Compound & Symmetry & System & Method & Remark & Substitutional energy [eV] \\
\hline
Ti4NbNi3Ge4 & Pm & Cu substituting for Ni (3-fold site), 1 in 6 & WC & doubtful: it includes the strain energy of another functional's geometry & 0.6 \\
HfZr2PtTe8 & No. 156 & Se incorporated on the Te sublattice (site 3 of 8), 1/32 substitution & GAM & doubtful: it includes the strain energy of another functional's geometry & -0.6 \\
Sr2Ca6Ir & No. 225 & La incorporated on the Ca sublattice, 1/24 substitution & HSE & - & -0.4 \\
Mn2PtGe & P4/mmm & In substituting for Ge, 1 in 8 & GGA-PBEsol & - & 0.9 \\
HfTi3Al2C2 & No. 156 & Nb incorporated on the Ti sublattice (site 3 of 3), 1/12 substitution & HSE & - & 0.2 \\
B2 PdAl & No. 221 & Bi incorporated on the Al sublattice, 1/16 substitution & rev-vdW-DF2 & doubtful: it includes the strain energy of another functional's geometry & 2.9 \\
TaMo2 & No. 164 & Re incorporated on the Mo sublattice (next to 2 Mo and 6 Ta), 1/24 substitution & GGA-PBEsol & - & -0.4 \\
Nb2Pd & P4/nmm & Hf substituting for Nb (next to 13 Nb and 1 Pd), 1 in 16 & rev-vdW-DF2 & doubtful: it includes the strain energy of another functional's geometry & 0.2 \\
ZrCo2BSi & No. 107 & Al incorporated on the B sublattice, 1/5 substitution & GGA-PBEsol & - & 1.3 \\
YTaN2 & No. 166 & La incorporated on the Y sublattice, 1/7 substitution & GGA-PBEsol & - & 1.2 \\
MgCo6P4 & P-6m2 & C substituting for P (9-fold site), 1 in 12 & BEEF-vdW & - & 2.9 \\
Ni5Cu3In4 & P3m1 & Pd substituting for Cu (next to 5 In and 9 Ni), 1 in 9 & GGA-PBEsol & - & -0.6 \\